Computed values

## O vacancy in the vicinity of the a-InGa3Zn2O8/a-HfO2 interface, a-InGa3Zn2O8 side, 2.6 Å from interface 2, local coordination 1 Ga + 1 In + 1 Zn
HSE06 results
remark: one site in one model; one charge is only metastable; the glass itself may hold the carrier; not converged with the cell's size; a lower structure may be missing; this method missed its lab check
transition level above valence band of amorphous InGa3Zn2O8 (+2/+1): 3.59 eV
transition level below conduction band of amorphous InGa3Zn2O8 (+2/+1): -0.73 eV
transition level above valence band of amorphous HfO2 (+2/+1): 3.45 eV
transition level below conduction band of amorphous HfO2 (+2/+1): 2.11 eV
transition level above valence band of amorphous InGa3Zn2O8 (+2/0): 2.98 eV
transition level below conduction band of amorphous InGa3Zn2O8 (+2/0): -0.12 eV